Calculated properties

- amorphous phase of MgSiO3, reaction Si-O + HF → Si-F + H-O of one molecule with one Si-O bond, at one 1.62 Å bond picked for a low product, with the attacked Si bonded to 4 O, and the leaving O to 1 Si and 2 Mg at angles of 91° and 170° to the bond, in the product: r²SCAN+rVV10 (remark: a learned potential made the glass; other bonds change too; the molecule splits at another bond first) distance from the attacked Si to the leaving O 3.44 Å, distance from the attacked Si to the molecule's F 1.69 Å, distance from the molecule's F to the transferred H 3.05 Å, distance from the leaving O to the transferred H 0.96 Å
- amorphous organosilicate dielectric (SiCOH) with a CH2 bridge fraction of 0.25 (model composition Si32C16O48H32), reaction Si-O + HBr → Si-Br + H-O of one molecule with one Si-O bond, product structure from scission of a representative 1.62 Å bond in a 144° Si–O–Si bridge, target Si originally bound to 4 O, departing O to 2 Si: r²SCAN+rVV10 (remark: the glass is a bond-switching model; the attacked bond doesn't fully break) distance from the attacked Si to the leaving O 2.03 Å, distance from the attacked Si to the molecule's Br 2.30 Å, distance from the molecule's Br to the transferred H 3.66 Å, distance from the leaving O to the transferred H 0.99 Å
- carbon-doped oxide (SiCOH) with one CH3 per Si (amorphous Si22C22O33H66 model), reaction Si-O + H2 → Si-H + H-O of one molecule with one Si-O bond, product structure for one 1.63 Å bond taken as typical, between an attacked Si with 3 O and 1 C nearest neighbours and a leaving O with 2 Si at 133° to the bond: r²SCAN+rVV10 (remark: the glass is a bond-switching model) distance from the attacked Si to the leaving O 3.18 Å, distance from the attacked Si to the molecule's attacking H 1.47 Å, distance from the molecule's attacking H to the transferred H 2.85 Å, distance from the leaving O to the transferred H 0.97 Å
- organosilicate glass (SiCOH) with CH3/Si = 1/3 (Si30C10O55H30 model), reaction Si-O + H2O → Si-OH + H-O of one molecule with one Si-O bond, precursor state, intact molecule beside a representative 1.62 Å bond in a 132° Si–O–Si bridge, target Si bound to 4 O, departing O to 2 Si: r²SCAN+rVV10 (remark: the glass is a bond-switching model) distance from the attacked Si to the leaving O 1.62 Å, distance from the attacked Si to the molecule's O 4.03 Å, distance from the molecule's O to the transferred H 0.97 Å, distance from the leaving O to the transferred H 2.48 Å
- amorphous Si4O5N2, reaction Si-O + HF → Si-F + H-O of one molecule with one Si-O bond, at one 1.62 Å bond picked as typical, with the attacked Si bonded to 4 O, and the leaving O to 2 Si at an angle of 131° to the bond, in the product: r²SCAN+rVV10 (remark: a learned potential made the glass) distance from the attacked Si to the leaving O 2.97 Å, distance from the attacked Si to the molecule's F 1.57 Å, distance from the molecule's F to the transferred H 3.25 Å, distance from the leaving O to the transferred H 0.97 Å
- amorphous phase of Al2SiO5, reaction Si-O + HF → Si-F + H-O of one molecule with one Si-O bond, at one 1.7 Å bond picked as typical, with the attacked Si bonded to 4 O, and the leaving O to 2 Si and 1 Al at angles of 92° and 139° to the bond, with the molecule beside it, before it reacts: r²SCAN+rVV10 (remark: a learned potential made the glass; other bonds change too) distance from the attacked Si to the leaving O 1.67 Å, distance from the attacked Si to the molecule's F 4.43 Å, distance from the molecule's F to the transferred H 1.06 Å, distance from the leaving O to the transferred H 4.06 Å
- amorphous phase of Si2N2O, reaction Si-O + H2O → Si-OH + H-O of one molecule with one Si-O bond, one typical bond, r = 1.64 Å, θ(Si–O–Si) = 114°, attacked Si with CN_O = 1 and CN_N = 3, leaving O with CN_Si = 2, result for the product: r²SCAN+rVV10 (remark: a learned potential made the glass; other bonds change too; the attacked bond doesn't fully break) distance from the attacked Si to the leaving O 1.80 Å, distance from the attacked Si to the molecule's O 1.92 Å, distance from the molecule's O to the transferred H 3.12 Å, distance from the leaving O to the transferred H 1.03 Å
- organosilicate glass (SiCOH) with two methyl groups to three Si (modelled as Si27C18O45H54), reaction Si-O + H2S → Si-SH + H-O of one molecule with one Si-O bond, at one 1.63 Å bond picked as typical, with the attacked Si bonded to 3 O and 1 C, and the leaving O to 2 Si at an angle of 148° to the bond, in the product: r²SCAN+rVV10 (remark: the glass is a bond-switching model) distance from the attacked Si to the leaving O 3.26 Å, distance from the attacked Si to the molecule's S 2.12 Å, distance from the molecule's S to the transferred H 4.02 Å, distance from the leaving O to the transferred H 0.97 Å
- silicon oxycarbide (amorphous, 9 at% C, 0 at% H, model formula Si42C10O64), reaction Si-O + HF → Si-F + H-O of one molecule with one Si-O bond, product structure from scission of a representative 1.61 Å bond in a 122° Si–O–Si bridge, target Si originally bound to 4 O, departing O to 2 Si: r²SCAN+rVV10 (remark: the glass is a bond-switching model; the attacked bond doesn't fully break) distance from the attacked Si to the leaving O 2.05 Å, distance from the attacked Si to the molecule's F 1.61 Å, distance from the molecule's F to the transferred H 1.96 Å, distance from the leaving O to the transferred H 0.97 Å
- fluorinated silica glass (SiOF) at 7 at.% F (simulated as Si36F8O68), reaction Si-O + HF → Si-F + H-O of one molecule with one Si-O bond, at one 1.62 Å bond picked for a low transition state, with the attacked Si bonded to 1 F and 3 O, and the leaving O to 2 Si at an angle of 122° to the bond, in the product: r²SCAN+rVV10 (remark: the glass is a bond-switching model; the attacked bond doesn't fully break) distance from the attacked Si to the leaving O 2.08 Å, distance from the attacked Si to the molecule's F 1.61 Å, distance from the molecule's F to the transferred H 2.27 Å, distance from the leaving O to the transferred H 0.97 Å
- amorphous phase of SiO2, reaction Si-O + HBr → Si-Br + H-O of one molecule with one Si-O bond, IS, molecule beside a single 1.64 Å bond chosen for low ETS, 4 O around the attacked Si and 2 Si around the leaving O, whose other bond lies at 128° to this one: r²SCAN+rVV10 (remark: a learned potential made the glass) distance from the attacked Si to the leaving O 1.64 Å, distance from the attacked Si to the molecule's Br 3.67 Å, distance from the molecule's Br to the transferred H 1.43 Å, distance from the leaving O to the transferred H 3.03 Å
- amorphous phase of HfSiO4, reaction Si-O + H2O → Si-OH + H-O of one molecule with one Si-O bond, at one 1.59 Å bond picked for a low transition state, with the attacked Si bonded to 4 O, and the leaving O to 1 Si and 1 Hf at an angle of 117° to the bond, with the molecule beside it, before it reacts: r²SCAN+rVV10 (remark: a learned potential made the glass; other bonds change too) distance from the attacked Si to the leaving O 1.61 Å, distance from the attacked Si to the molecule's O 3.12 Å, distance from the molecule's O to the transferred H 1.00 Å, distance from the leaving O to the transferred H 2.93 Å